First-principles data

formula; symmetry; case; functional; modulus of rigidity at low strain [GPa]
Ta (tantalum); Im-3m; (112)[11-1] shear loading, all other σ_ij = 0; DFT (r2SCAN); 57
Fe (iron); Im-3m; (112)[-1-11] shear loading, all other σ_ij = 0; DFT (PBEsol); 90
WC (tungsten carbide); P-6m2; WC-type, (10-10)[-12-10] shear, other stress components relaxed; DFT (r2SCAN); 247
TiSi2 (titanium disilicide); Fddd; C54-type structure, setting with b < a < c, sheared along [100] on the (001) plane, remaining stresses relaxed to zero; DFT (r2SCAN); 79
GaAs (gallium arsenide); F-43m; (001)[100] shear loading, all other σ_ij = 0; DFT (r2SCAN); 59
ZrN; Fm-3m; in shear on (001) along [110], other stresses relaxed; DFT (r2SCAN); 126
LiNbO3; R3c; LiNbO3-type structure, in shear on (0001) along [2-1-10], other stresses relaxed; DFT (r2SCAN); 59
ZrO2; P42/nmc; tetragonal structure, in shear on (010) along [100], other stresses relaxed; DFT (r2SCAN); 171
TaN (tantalum nitride); P-6m2; WC-type, (11-22)[-1-123] shear, other stress components relaxed; DFT (r2SCAN); 300